DFT results

Task: estimate the ensemble Monte Carlo (on r2SCAN's valleys corrected by HSE06) result for stannite-type Ag₂ZnSnS₄.
Answer: drop in electron drift velocity from its peak to its value at twice the peak field 24 %, peak drift velocity vp of electrons 1.69 10⁷ cm/s, applied field needed to bring electrons to 90% of their highest drift velocity 30 kV/cm, electron mobility parallel to the electric field (Monte Carlo) 770 cm²/(V s), electric field at peak electron drift velocity 43 kV/cm and average energy per electron in an electric field of 100 kV/cm 0.523 eV